Computed values

| crystal | space group | method | V/N [Å^3/atom] |
|---|---|---|---|
| MgY3N | #221 | TPSS | 23.1 |